Calculated properties

Formula; Space group; System; Functional; Remark; Result; measured
GeSc2Te4; Cmme; -; r2SCAN; doubtful: it includes the strain energy of another functional's geometry; formation energy -0.9 eV atom⁻¹; -
β-CrPO4; Cmcm; -3% biaxial strain in the (001) plane; PBEsol; not the ground state; theoretical energy gap 0.8 eV; -
ZrSn2SiO8; P3m1; -; PBEsol; -; formation energy -2.1 eV atom⁻¹; -
NiFe; Pmmn; +2% biaxial strain in the (001) plane; LDA (VWN); -; "mean density of states in a window of roughly ±0.2 eV centred on EF 0.996 states/eV per atom; mean carrier speed at the Fermi energy 2.607 10⁵ m/s; spin polarization around the Fermi energy -49.80 %; maximum site-projected spin moment 2.489 μB"; unstrained Fe0.5Ni0.5 (alloy, Fm-3m): ordered moment = 2.6 μB (for Fe, neutron diffraction and magnetometry)
hexagonal TiKAsCl2; P-6m2; -; PBE; -; average volume per atom 28 Å³/atom; -
rhombohedral WS2; -; -0.75% biaxial strain in the (0001) plane; r2SCAN+D3(BJ); -; theoretical energy gap 1.2 eV; unstrained WS2 (3R, R3m): optical gap = 2.07 eV
orthorhombic Ta2O5; Pmm2; +0.75% shear strain between [001] and [100]; revPBE; -; theoretical energy gap 2.1 eV; unstrained Ta2O5 (phase not stated): band gap = 3.9 eV
InTe; -; sheet, +2% biaxial strain in its plane; PW91; -; theoretical lowest direct band-gap energy E_dir 1.105 eV; -